Computed values

Compound	Symmetry	Case	Functional	Result
Co1 Ga2 Se4	I-42m	under biaxial strain of +1.5% in the (001) plane	DFT (PBEsol)	highest zone-centre vibration of the computed cell 268.8 cm⁻¹; largest spin moment on one atom 2.032 μB; energy relative to the unstrained cell 2.181 meV/atom; mean in-plane stress, positive in tension 0.991 GPa
Co1 P2 Ru1 Sc1	I-4m2	-	r2SCAN+rVV10	volume 13.6 Å³ per atom